DFT results

| Crystal | Symmetry | Case | measured | Method | Result |
|---|---|---|---|---|---|
| HgZn2SeTe2 | No. 8 | under +4.5% of biaxial strain in the (10-10) plane (on the ordered crystal's own axes) | - | GGA-PBEsol | length of lattice vector a 7.183 Å; unit cell dimension b 4.501 Å; length of lattice vector c 10.98 Å |
| half-Heusler LiInSn | F-43m | Ge substituting for In, 1 in 8 | - | GGA-PBE | length of lattice vector a 6.760 Å; average nearest-neighbor distance at the 4-coordinate dopant site 2.867 Å; ΔV_atom/V_atom -0.809 % |
| sinoite (disilicon dinitride oxide) | - | phosphorus-on-oxygen substitution (P_O), 1 in 6 | - | GGA-PBEsol | length of lattice vector a 9.156 Å; unit cell dimension b 5.505 Å; length of lattice vector c 4.857 Å; average nearest-neighbor distance at the 2-coordinate dopant site 2.189 Å; ΔV_atom/V_atom 1.980 % |
| TiSi (titanium monosilicide) | - | (010)-cut slab, about 10 Å thick | - | LDA | length of lattice vector a 3.587 Å; unit cell dimension b 3.766 Å; average nearest-neighbor distance 2.601 Å; separation of the outermost nuclei along the surface normal 8.187 Å |
| Zr3Ti4N7 | No. 71 | tin-on-titanium substitution (Sn_Ti) (site 2 of 2), 25% Sn | - | GGA-PBE | length of lattice vector a 3.169 Å; unit cell dimension b 4.475 Å; length of lattice vector c 22.68 Å; average nearest-neighbor distance at the 6-coordinate dopant site 2.347 Å; ΔV_atom/V_atom 6.717 % |
| InGaAl2O6 | R3 | - | - | GGA-PBE | length of lattice vector a 5.069 Å; length of lattice vector c 13.49 Å |
| MgCdSe2 | I-42d | Sb substituting for Se, 1 in 16 | - | GGA-PBEsol | length of lattice vector a 6.001 Å; length of lattice vector c 12.24 Å; average nearest-neighbor distance at the 4-coordinate dopant site 2.770 Å; ΔV_atom/V_atom 1.386 % |
| TaNbO5 | No. 6 | molybdenum-on-niobium substitution (Mo_Nb), 1 in 4 | - | GGA-PBE | length of lattice vector a 3.877 Å; unit cell dimension b 3.875 Å; length of lattice vector c 6.826 Å; average nearest-neighbor distance at the 6-coordinate dopant site 1.972 Å; ΔV_atom/V_atom -0.388 % |
| Si2GeO6 | No. 5 | silver-on-germanium substitution (Ag_Ge), 1 in 4 | - | GGA-PBE | length of lattice vector a 8.852 Å; unit cell dimension b 4.960 Å; length of lattice vector c 5.748 Å; average nearest-neighbor distance at the 4-coordinate dopant site 1.986 Å; ΔV_atom/V_atom 2.663 % |
| Au2P3 | C2/m | As substituting for P (3-fold site), 1 in 18 | - | r²SCAN | length of lattice vector a 5.894 Å; unit cell dimension b 14.47 Å; length of lattice vector c 4.758 Å; average nearest-neighbor distance at the 3-coordinate dopant site 2.355 Å; ΔV_atom/V_atom 0.806 % |
| WC-type tungsten mononitride | - | - | a = 2.893, c = 2.826 Å (hexagonal, WC type (Bh), possibly oxygen-containing), density = 15940 kg/m³ (hexagonal) | GGA-PBEsol | length of lattice vector a 2.843 Å; length of lattice vector c 2.875 Å; density ρ 16.32 g/cm3; average nearest-neighbor distance 2.182 Å; shortest interatomic distance 2.182 Å |
| Ga2Al2PAs3 | No. 115 | - | - | r²SCAN | length of lattice vector a 3.980 Å; length of lattice vector c 11.21 Å |
| ZnLa2O4 | No. 139 | - | - | GGA-PBEsol | length of lattice vector a 3.888 Å; length of lattice vector c 12.58 Å; density ρ 7.112 g/cm3; average nearest-neighbor distance 2.137 Å; mean bond length at the Zn site for 4-fold coordination 1.944 Å |
| SbP (antimony phosphide) | - | two-dimensional crystal, under +4.5% of biaxial strain in its plane | - | GGA-PBE | length of lattice vector a 3.877 Å; unit cell dimension b 5.531 Å; separation of the outermost nuclei along the surface normal 2.386 Å |
| SnGeO4 | No. 65 | - | - | GGA-PBE | length of lattice vector a 6.526 Å; unit cell dimension b 6.642 Å; length of lattice vector c 3.082 Å |
| Ta3NbO10 | No. 38 | - | - | GGA-PBEsol | length of lattice vector a 7.143 Å; unit cell dimension b 7.133 Å; length of lattice vector c 9.474 Å |
| In (indium) | - | (001)-cut slab, about 12 Å thick | - | GGA-PBE | length of lattice vector a 3.386 Å; average nearest-neighbor distance 3.375 Å; separation of the outermost nuclei along the surface normal 9.552 Å |
| NbWSe4 | Cm | - | - | PBE+D3(BJ) | length of lattice vector a 12.59 Å; unit cell dimension b 3.358 Å; length of lattice vector c 5.815 Å; density ρ 8.108 g/cm3; average nearest-neighbor distance 2.546 Å; ∠(a, c) of the conventional cell 98.95 degrees |
| SnPt2S2Se4 | No. 5 | - | - | r2SCAN+D3(BJ) | length of lattice vector a 6.354 Å; unit cell dimension b 11.05 Å; length of lattice vector c 5.884 Å; density ρ 7.158 g/cm3; average nearest-neighbor distance 2.466 Å; ∠(a, c) of the conventional cell 93.02 degrees |
| TaNbMo4P6 | No. 8 | sulfur-on-phosphorus substitution (S_P) (site 2 of 3), 1 in 12 | - | r²SCAN | length of lattice vector a 11.31 Å; unit cell dimension b 6.445 Å; length of lattice vector c 5.661 Å; average nearest-neighbor distance at the 6-coordinate dopant site 2.486 Å; ΔV_atom/V_atom -0.039 % |
| MoSeTe | No. 11 | - | - | PBE+D3(BJ) | length of lattice vector a 6.142 Å; unit cell dimension b 3.343 Å; length of lattice vector c 13.29 Å; density ρ 7.419 g/cm3; average nearest-neighbor distance 2.615 Å; ∠(a, c) of the conventional cell 97.06 degrees |
| SnGeSSe | No. 160 | - | - | r²SCAN | length of lattice vector a 3.981 Å; length of lattice vector c 21.55 Å; density ρ 5.092 g/cm3; average nearest-neighbor distance 2.675 Å; shortest interatomic distance 2.654 Å |
| In2PAs | No. 160 | silicon-on-indium substitution (Si_In) (next to 4 As), 6.25% Si | - | r²SCAN | length of lattice vector a 4.238 Å; length of lattice vector c 41.41 Å; average nearest-neighbor distance at the 4-coordinate dopant site 2.427 Å; ΔV_atom/V_atom -0.992 % |
| InGaAlP3 | No. 8 | - | - | GGA-PBEsol | length of lattice vector a 13.11 Å; unit cell dimension b 3.949 Å; length of lattice vector c 5.596 Å; density ρ 3.860 g/cm3; average nearest-neighbor distance 2.385 Å; ∠(a, c) of the conventional cell 115.2 degrees |